r2SCAN on HSE06 geometries gives a Ti–O defect pair (Ti_Si–Oᵢ) in 4H-SiC (P6₃mc, no. 186) (4H polytype, charge +1, spin 1/2, on the quasi-cubic site of Si, about Cs symmetry, nucleus: C with 4 Si at 1.88 to 1.89 Å, 2.9 Å from the atom with the most spin, mean of 2 alike) a N↑ − N↓ in the atom's Voronoi cell of 0.044 electrons.
HSE06 gives a Be substitutional on Hf (BeHf) in monoclinic HfO₂ (P2₁/c, no. 14) (charge -1, spin 1/2, about C1 symmetry, nucleus: Hf with 7 O at 2.03 to 2.24 Å, 2.24 Å from the atom with the most spin) (remark: this charge is never the stable one) a N↑ − N↓ in the atom's Voronoi cell of -0.006 electrons, a local p-channel spin population (PAW-sphere projection) of -0.001 electrons and a d-orbital spin population in the atom's PAW sphere of -0.005 electrons.
r2SCAN on HSE06 geometries gives a N–Se defect pair (NSi–SeSi) in Si-I (charge 0, spin 1/2, about C3v symmetry, nucleus: Si with 4 Si at 2.35 to 2.41 Å, 5.91 Å from the atom with the most spin, mean of 6 alike) (remark: the cell is far too small for this state; sensitive to the k-mesh) a N↑ − N↓ in the atom's Voronoi cell of 0.008 electrons.
PBEsol on HSE06 geometries gives a Si–vacancy defect pair (SiAl–VAl) in w-AlN (charge +1, spin 3/2, about C1 symmetry, nucleus: Si with 4 N at 1.70 to 1.79 Å, part of the defect, 5.02 Å from the atom with the most spin) (remark: the ground state is unsure) a N↑ − N↓ in the atom's Voronoi cell of 0.003 electrons.
r2SCAN on HSE06 geometries gives a Nb–vacancy defect pair (NbSn–VSn) in rutile SnO₂ (P4₂/mnm, no. 136) (charge -2, spin 1/2, about C1 symmetry, nucleus: Sn with 6 O at 2.04 to 2.08 Å, 3.98 Å from the atom with the most spin) a N↑ − N↓ in the atom's Voronoi cell of -0.001 electrons.
r2SCAN on HSE06 geometries predicts that a substitutional Hf atom (HfC) in C (Fd3̄m, no. 227) (charge +1, spin 1/2, about Cs symmetry, nucleus: C with 4 C at 1.49 to 1.58 Å and 1 Hf at 2.54 Å, 1.49 Å from the atom with the most spin, mean of 2 alike) has a N↑ − N↓ in the atom's Voronoi cell of 0.015 electrons.
DD-PBE0 on HSE06 geometries predicts that a Si–H defect pair (Si_Al–Hᵢ) in theta-Al₂O₃ (charge +1, spin 1/2, on the Al site with 4 O at a mean 1.77 Å, about C1 symmetry, nucleus: Si with 4 O at 1.66 to 1.70 Å, part of the defect, 1.92 Å from the atom with the most spin) (remark: this charge is never the stable one) has a N↑ − N↓ in the atom's Voronoi cell of 0.051 electrons.
PBEsol on HSE06 geometries gives Ti on Hf's site next to a vacancy of Si in HfSiO4 (I41/amd) (charge -3, spin 1/2, about Cs symmetry, nucleus: Hf with 8 O at 1.92 to 2.36 Å, 4.5 Å from the atom with the most spin) a N↑ − N↓ in the atom's Voronoi cell of 0.004 electrons.
HSE06 predicts that an Al–W defect pair (AlZr–WHf) in HfZrO₄ (Pc, no. 7) (polar orthorhombic phase, Hf and Zr in alternate (001) planes, charge +2, spin 1/2, about C1 symmetry, nucleus: Hf with 7 O at 2.00 to 2.31 Å, 2.28 Å from the atom with the most spin) has a N↑ − N↓ in the atom's Voronoi cell of -0.007 electrons and a d-orbital spin population in the atom's PAW sphere of -0.006 electrons.
r2SCAN on HSE06 geometries predicts that an As–H defect pair (As_Ga–Hᵢ) in zinc-blende GaAs (charge 0, spin 1/2, about C3v symmetry, nucleus: Ga with 4 As at 2.45 Å, 6.08 Å from the atom with the most spin, mean of 3 alike) (remark: this charge is never the stable one) has a N↑ − N↓ in the atom's Voronoi cell of 0.004 electrons.
HSE06 gives an Al–Ca defect pair (AlY–CaY) in cubic Y₂O₃ (charge 0, spin 1/2, on the Y site with 6 O at a mean 2.28 Å and the Y site with 6 O at a mean 2.28 Å, about C1 symmetry, nucleus: Y with 6 O at 2.22 to 2.40 Å, 2.22 Å from the atom with the most spin) (remark: a lower, rearranged state exists) a N↑ − N↓ in the atom's Voronoi cell of -0.014 electrons, a l = 0 projected spin population in the atom's PAW sphere of -0.002 electrons, a local p-channel spin population (PAW-sphere projection) of -0.008 electrons and a d-orbital spin population in the atom's PAW sphere of -0.016 electrons.
HSE06 gives an Y substitutional on Si (YSi) in zinc-blende SiGe (an ordered alloy, charge 0, spin 1/2, about Cs symmetry, nucleus: Ge with 3 Si at 2.37 to 2.39 Å and 1 Y at 2.82 Å, part of the defect and with the most spin) (remark: sensitive to the k-mesh) a N↑ − N↓ in the atom's Voronoi cell of 0.387 electrons, a l = 0 projected spin population in the atom's PAW sphere of 0.037 electrons, a local p-channel spin population (PAW-sphere projection) of 0.195 electrons and a d-orbital spin population in the atom's PAW sphere of -0.001 electrons.